First-principles data

Calculations on In4NP2Sb in P-4m2 with DFT-HSE06 yield a lowest optical phonon frequency at Γ (imaginary shown as negative) of 40.43 1/cm.
With MACE-MPA-0 (machine-learned potential), we obtain for tetragonal NaRbSe in P4/nmm (remark: without LO-TO splitting) a highest optical phonon frequency at Γ of 191 1/cm.